DFT results

At the r²SCAN with HSE06's shift level, amorphous H$_{35}$Si$_{30}$N$_{25}$O$_{10}$ (ρ = 2.206 g/cm³) (remark: a learned potential made the glass; this method failed a lab check: refractive index) shows a refractive index n at λ = 633 nm of 1.838.
At the r²SCAN with HSE06's shift level, amorphous Zn50Ge24W20Ga6 oxide (remark: a learned potential made the glass) shows a refractive index n at λ = 633 nm of 1.910.
At the r²SCAN with HSE06's shift level, amorphous H$_{0.4}$N$_{0.3}$Si$_{0.3}$ (ρ = 2.188 g/cm³) (remark: a learned potential made the glass; this method failed a lab check: refractive index) shows a refractive index n at λ = 633 nm of 1.917.
According to r²SCAN with HSE06's shift, amorphous Si58N42 at 2.828 g/cm³ (remark: a learned potential made the glass; this method failed a lab check: refractive index) has a refractive index n at λ = 633 nm of 2.982.
According to r²SCAN with HSE06's shift, amorphous H$_{48}$N$_{22}$Si$_{30}$ (ρ = 2.353 g/cm³) (remark: a learned potential made the glass; this method failed a lab check: refractive index) has a refractive index n at λ = 633 nm of 2.124.
According to r²SCAN with HSE06's shift, amorphous C$_{35}$N$_{37}$Si$_{28}$ (ρ = 3.314 g/cm³) (remark: a learned potential made the glass; this method failed a lab check: refractive index) has a refractive index n at λ = 633 nm of 2.418.
At the r²SCAN with HSE06's shift level, amorphous B$_{65}$N$_{35}$ (ρ = 2.482 g/cm³) (remark: a learned potential made the glass; this method failed a lab check: refractive index) shows a refractive index n at λ = 633 nm of 2.573.
At the r²SCAN with HSE06's shift level, amorphous In$_{2}$O$_{3}$-SiO$_{2}$-ZnO (molar ratio 53.8:32.3:13.8) (remark: a learned potential made the glass) shows a refractive index n at λ = 633 nm of 1.961.